Task: estimate the r2SCAN+SOC result for the (112̄0) SnPbSe₂ surface (R3̄m) (10.6 Å film) (remark: doubtful: it includes the strain energy of another functional's geometry).
Answer: surface energy 0.39 J/m²

Q: What does r2SCAN+D3(BJ)-ATM+SOC give for As substituting for Se (site 9 of 10) in TaTi2Sn2Se10 (P3m1) (1 in 30) (remark: doubtful: it includes the strain energy of another functional's geometry)?
A: The substitution energy is 1.55 eV.